1. trivalent silicon defect bonded to three Si atoms near the interface of HfO2/SiO2 on Si(001), 0.6 Å into the Si from interface 4, the lower (001) face of Si against SiO2, total charge 0, reaction: Si-H + H2O → Si-OH + H2: r²SCAN (remark: one path at one site in one model; an end point may not be fully relaxed; the path dips below its start; the products have a lower arrangement; only H's modes are counted; not checked against measurements) change in forward barrier height due to zero-point energy, for hydrogen -0.142 eV, forward-barrier shift from zero-point motion with deuterium -0.100 eV, zero-point energy correction to the reverse barrier for hydrogen -0.002 eV, zero-point shift of the backward barrier, ²H -0.001 eV, reaction ZPE change, products minus reactants, with ¹H -0.140 eV, ZPE(final state) − ZPE(initial state), D isotope -0.099 eV